[r2SCAN meta-GGA] tetragonal WMoCuAl5 [P4/mmm], neutral W on the Mo site, 32-atom supercell: mean outward shift of the defect site's first shell of neighbours = -0.001 Å, largest shift of a host atom = 0.005 Å
[PBEsol+DMFT] monoclinic MgRuGa2(010) surface [P21/c], t_film = 11.1 Å: largest lasting moment of a d shell in the paramagnet = 0.173 μB, largest instantaneous moment of a d shell = 1.422 μB, mass enhancement of the quasiparticles = 1.098